First-principles data

Q: What does r2SCAN-L give for Ag2InSn3 (Fmm2) (remark: doubtful)?
A: The mixing energy relative to AgIn₂ and AgSn₂ in the I4/mcm structure is -0.038 meV per atom.